According to HSE06, Pb2ZrSnO6 (Pmm2) (+1% biaxial strain in the (001) plane) has a d<sub>max</sub> from Sn to its first coordination shell of 2.108 angstrom and an out-of-plane strain ε<sub>⊥</sub> for the (001) orientation of -0.800 %.
At the r2SCAN+rVV10 level, ordered Sn<sub>0.5</sub>Ge<sub>0.5</sub>Se (No. 31) (uniaxial strain ε = +1% along [100]) shows a d<sub>max</sub> from Sn to its first coordination shell of 2.759 angstrom and a strain averaged over the two transverse directions of -0.410 %.
At the r2SCAN level, Ta2SnO6 (C2/m) (-0.8% biaxial strain in the (001) plane) shows a d<sub>max</sub> from Sn to its first coordination shell of 2.491 angstrom and an out-of-plane strain ε<sub>⊥</sub> for the (001) orientation of 0.789 %.
According to r2SCAN, Sn<sub>3</sub>SeTe<sub>2</sub> (No. 15) (ε<sub>biax</sub> = -1.6% in the (001) plane) has a d<sub>max</sub> from Sn to its first coordination shell of 3.219 angstrom and an out-of-plane strain ε<sub>⊥</sub> for the (001) orientation of 1.739 %.
According to rev-vdW-DF2, Pb3SnS4 (Pmm2) (+2.4% uniaxial strain along [010]) has a d<sub>max</sub> from Sn to its first coordination shell of 3.233 angstrom and a strain averaged over the two transverse directions of -0.798 %.
According to r2SCAN+rVV10, SnPb7Se4Te4 (Pm) (-1.6% biaxial strain in the (010) plane) has a d<sub>max</sub> from Sn to its first coordination shell of 3.223 angstrom and an out-of-plane strain ε<sub>⊥</sub> for the (010) orientation of 1.131 %.
According to r2SCAN, Sn<sub>3</sub>S (No. 25) (ε<sub>biax</sub> = +3% in the (001) plane) has a d<sub>max</sub> from Sn to its first coordination shell of 3.102 angstrom and an out-of-plane strain ε<sub>⊥</sub> for the (001) orientation of -2.352 %.
According to r2SCAN, SnHf<sub>2</sub>O (No. 43) (at p = 8 GPa) has a d<sub>max</sub> from Sn to its first coordination shell of 3.272 angstrom and a volume strain ε<sub>V</sub> of -5.172 %.
At the r2SCAN level, Sn<sub>4</sub>Zn<sub>2</sub>Ba<sub>3</sub> (No. 12) (ε<sub>biax</sub> = +2% in the (001) plane) shows a d<sub>max</sub> from Sn to its first coordination shell of 2.935 angstrom and an out-of-plane strain ε<sub>⊥</sub> for the (001) orientation of -0.934 %.
At the r2SCAN level, SnGe (Amm2) (-1% uniaxial strain along [100]) shows a d<sub>max</sub> from Sn to its first coordination shell of 3.522 angstrom and a strain averaged over the two transverse directions of 0.368 %.
According to r2SCAN, Sn<sub>4</sub>PdRhBa<sub>2</sub> (No. 38) (at p = 1.5 GPa) has a d<sub>max</sub> from Sn to its first coordination shell of 3.159 angstrom and a volume strain ε<sub>V</sub> of -2.574 %.
At the r2SCAN level, Sn5Pb2Si3 (Imm2) (+0.5% biaxial strain in the (001) plane) shows a d<sub>max</sub> from Sn to its first coordination shell of 2.877 angstrom.